First-principles data

Crystal	Case	Functional	Remark	⁶⁷Zn quadrupole coupling C_Q (eQV_zz/h) [MHz]
underdense amorphous InGaZnO4 of density 5.53 g/cm³	Zn atom (bonded to 4 O; 2.37 Å from the defect) at interstitial H (charge -1; as a hydroxyl; nearest metals Zn at 2.4 Å, Zn at 2.4 Å, Ga at 2.5 Å, In at 2.9 Å and Ga at 2.9 Å)	HSE06 on r2SCAN geometries	such values missed their lab check; a learned potential made the glass; metals trap two of the electrons, and in HSE06 such forms are almost never as stable as charge +1; includes a lasting rearrangement of the glass	-15.5